Simulation summary

Calculations on LiBi3O4At2 (Amm2) with r2SCAN meta-GGA yield a reciprocal of the direction-averaged inverse hole effective mass of 0.578 mₑ. Calculations on La2CoAlO6 (R-3) with r2SCAN meta-GGA yield a reciprocal of the direction-averaged inverse hole effective mass of 3.392 mₑ. With rVV10, we obtain for a freestanding sheet of ordered In0.25Ga0.75Se (P2/m) (thickness 1 layer) a reciprocal of the direction-averaged inverse hole effective mass of 3.300 mₑ. Calculations on Sb2InSe4Cl (P-1) with r2SCAN meta-GGA yield a reciprocal of the direction-averaged inverse hole effective mass of 0.847 mₑ. With DFT (PBEsol), we obtain for Cu3AgZn2Si2S8 (C2) a reciprocal of the direction-averaged inverse hole effective mass of 0.591 mₑ, a G_Hill of 32.82 GPa, a Young's modulus E in the Hill approximation of 87.37 GPa, a max. Γ phonon freq. (computed cell) of 500.3 1/cm, a mixing energy relative to Cu2ZnSiS4 and Ag2ZnSiS4 in the I-4 structure of 15.37 meV/atom and a Poisson's ratio (Hill) of 0.331. Calculations on ordered Al0.5In0.25Ga0.25Te0.25Se0.25S0.5 (Pm) with HSE06 hybrid DFT yield a reciprocal of the direction-averaged inverse hole effective mass of 0.741 mₑ. Calculations on ordered LiBr0.5I0.5 (I-42d) with r2SCAN+D4 yield a reciprocal of the direction-averaged inverse hole effective mass of 1.471 mₑ. Calculations on Cu2In2SiGeSe8 (C2) with DFT (PBEsol) yield a reciprocal of the direction-averaged inverse hole effective mass of 0.269 mₑ and a mixing energy relative to CuInSiSe4 and CuInGeSe4 in the I-4 structure of 0.561 meV/atom. Calculations on Cs2PdS2 (Immm) with DFT (PBEsol) yield a reciprocal of the direction-averaged inverse hole effective mass of 1.066 mₑ, a G_Hill of 15.24 GPa, a Young's modulus E in the Hill approximation of 39.84 GPa, a Poisson's ratio (Hill) of 0.307 and a v_L (polycrystal) of 3.251 km s⁻¹. Calculations on ordered Sn0.5Si2.5N4 (F-43m) with DFT-LDA yield a reciprocal of the direction-averaged inverse hole effective mass of 0.845 mₑ. Calculations on a freestanding sheet of Te2Se (R3m) (layer count 2) with r2SCAN+D4 yield a reciprocal of the direction-averaged inverse hole effective mass of 0.745 mₑ. With r2SCAN meta-GGA, we obtain for ordered InP0.2As0.8 (Imm2) (remark: doubtful: the gap is so narrow that the bands may be inverted) a reciprocal of the direction-averaged inverse hole effective mass of 0.060 mₑ.